DFT results

According to HSE06 on r²SCAN+rVV10 geometries, rock salt AlN with Ca on 4.17% of the cation sites and V on 2.08% of the cation sites (stress-free, one quasi-random Al45Ca2VN48 cell) (remark: not checked against measurements) has a valence band top measured from that of the wurtzite phase, using anion alignment of 0.46 eV and a CBM relative to wurtzite CBM (aligned at the anions) of -0.47 eV. At the HSE06 on r²SCAN+rVV10 geometries level, zinc blende GaN with Li on 2.08% of the cation sites and Zr on 4.17% of the cation sites (stress-free, one quasi-random Ga45Zr2LiN48 cell) (remark: not checked against measurements) shows a valence band top measured from that of the wurtzite phase, using anion alignment of -0.04 eV and a CBM relative to wurtzite CBM (aligned at the anions) of -0.21 eV. At the HSE06 on r²SCAN+rVV10 geometries level, zinc blende GaN doped with 16.7% B on the cation sites (zero pressure, one Ga₄₀B₈N₄₈ SQS) (remark: not checked against measurements) shows a valence band top measured from that of the wurtzite phase, using anion alignment of -0.18 eV and a CBM relative to wurtzite CBM (aligned at the anions) of -0.14 eV. According to HSE06 on r²SCAN+rVV10 geometries, layered hexagonal (held flat) Al0.67Sc0.33N with Be on 4.17% of the cation sites and O on 4.17% of the anion sites (stress-free, one quasi-random Al30Sc16Be2N46O2 cell) (remark: not checked against measurements) has a valence band top measured from that of the wurtzite phase, using anion alignment of 1.24 eV and a CBM relative to wurtzite CBM (aligned at the anions) of -0.49 eV. According to HSE06 on r²SCAN+rVV10 geometries, Mg+Si co-substituted rocksalt AlN (cation-site fractions: 12.5% Mg, 12.5% Si) (zero pressure, one Al₃₆Mg₆Si₆N₄₈ SQS) (remark: not checked against measurements) has a valence band top measured from that of the wurtzite phase, using anion alignment of 0.06 eV and a CBM relative to wurtzite CBM (aligned at the anions) of 0.74 eV. According to HSE06 on r²SCAN+rVV10 geometries, zinc blende AlN doped with 8.33% Nd on the cation sites (zero pressure, one Al₄₄Nd₄N₄₈ SQS) (remark: not checked against measurements; 4f levels left out) has a valence band top measured from that of the wurtzite phase, using anion alignment of -0.14 eV and a CBM relative to wurtzite CBM (aligned at the anions) of -0.66 eV. According to HSE06 on r²SCAN+rVV10 geometries, In-substituted AlN in the rocksalt structure (In cation-site fraction 8.33%) (zero pressure, one Al₄₄In₄N₄₈ SQS) (remark: not checked against measurements) has a valence band top measured from that of the wurtzite phase, using anion alignment of 0.69 eV and a CBM relative to wurtzite CBM (aligned at the anions) of 1.36 eV. At the HSE06 on r²SCAN+rVV10 geometries level, zinc blende Al₀.₇₅Sc₀.₂₅N doped with Ge on 6.25% of cation sites, charge-compensated by cation vacancies on 2.08% of cation sites (zero pressure, one Al₃₂Sc₁₂Ge₃N₄₈ SQS) (remark: not checked against measurements) shows a valence band top measured from that of the wurtzite phase, using anion alignment of 0.16 eV and a CBM relative to wurtzite CBM (aligned at the anions) of -0.73 eV. At the HSE06 on r²SCAN+rVV10 geometries level, the planar-constrained layered hexagonal phase of Al₀.₇₅Sc₀.₂₅N with 4.17% of the cations replaced by Zn and 4.17% of the anions by O (zero pressure, one Al₃₄Sc₁₂Zn₂N₄₆O₂ SQS) (remark: not checked against measurements) shows a valence band top measured from that of the wurtzite phase, using anion alignment of 0.99 eV and a CBM relative to wurtzite CBM (aligned at the anions) of -0.44 eV. According to HSE06 on r²SCAN+rVV10 geometries, GaN, layered hexagonal, buckling suppressed by constraint, Hf dopant on 6.25% and compensating V_cation on 2.08% of cation sites (zero pressure, one Ga₄₄Hf₃N₄₈ SQS) (remark: not checked against measurements) has a valence band top measured from that of the wurtzite phase, using anion alignment of -0.41 eV and a CBM relative to wurtzite CBM (aligned at the anions) of -0.03 eV. At the HSE06 on r²SCAN+rVV10 geometries level, layered hexagonal phase of GaN containing magnesium at 25% and niobium at 12.5% of the cation sites, constrained to stay flat (zero pressure, one Ga₃₀Mg₁₂Nb₆N₄₈ SQS) (remark: not checked against measurements) shows a valence band top measured from that of the wurtzite phase, using anion alignment of -0.02 eV and a CBM relative to wurtzite CBM (aligned at the anions) of -0.43 eV. According to HSE06 on r²SCAN+rVV10 geometries, Gd-substituted Al₀.₈₃Sc₀.₁₇N in the rocksalt structure (Gd cation-site fraction 8.33%) (zero pressure, one Al₃₆Sc₈Gd₄N₄₈ SQS) (remark: not checked against measurements; 4f levels left out) has a valence band top measured from that of the wurtzite phase, using anion alignment of 1.08 eV and a CBM relative to wurtzite CBM (aligned at the anions) of -0.92 eV.